Calculated properties

Formula	Space group	Case	Functional	Remark	Density of states within about 0.2 eV of the Fermi level [states/eV per atom]
RuCoAl2	I4/mmm	+2% uniaxial strain along [100], other dimensions held	PBEsol	doubtful	0.524